Calculated properties

Task: estimate the HSE06 result for Na2CdO2 (space group C2).
Answer: heat of formation -1.14 eV atom⁻¹

Task: estimate the PBE result for BiLaS$_3$ (space group Pnma).
Answer: heat of formation -1.27 eV atom⁻¹

Task: estimate the r²SCAN+rVV10 result for InTlO$_2$Cl$_2$ (space group P2/c).
Answer: heat of formation -1.30 eV atom⁻¹

Task: estimate the PBE result for TaBaO$_2$N (space group P3$_1$21).
Answer: heat of formation -2.38 eV atom⁻¹

Q: What does r²SCAN+rVV10 give for pyrite-type CdS$_2$ (space group Pa-3)?
A: The heat of formation is -0.50 eV atom⁻¹.

Q: What does r²SCAN+rVV10 give for Mg2PCl (space group R-3m)?
A: The heat of formation is -1.23 eV atom⁻¹.

Q: What does r2SCAN give for Al$_7$Nb (space group P4/mmm)?
A: The heat of formation is -0.15 eV atom⁻¹.

In the lab, AgI (hexagonal, P63mc) shows a formation enthalpy of -14.9 kcal/mol.
Task: estimate the r²SCAN+rVV10 result for tetragonal AgI (space group P4/nmm).
Answer: heat of formation -0.27 eV atom⁻¹